Simulation summary

niobium silicide NbSi<sub>2</sub> (P6<sub>2</sub>22), O interstitial, most favorable position, O 2-fold coordinated by Si by r2SCAN → minimum O-Si distance 1.68 Å, distance from O to the nearest ideal Si lattice site 1.29 Å